Simulation summary

Task: estimate the DFT (PBEsol) result for the band of the O-H stretch of hydrogen-bonded OH bonded to Si (the 4th highest in wavenumber of 4 such; one mode per cell) at the reacting site before the step Si-O-H* + HfCl4 → Si-O-HfCl3* + HCl (earlier: SiCl4 binds at O-H and loses Cl as HCl, then H2O replaces the grafted group's Cl with OH, releasing HCl (three times)) on hydroxylated (101) face of α-cristobalite SiO₂ with 4.9 OH nm⁻² present as single silanols (simulation cell of 1.6 nm²) (remark: not checked against measurements; rough, from few k-points).
Answer: I_IR per cell (in-plane, x + y) 590 km/mol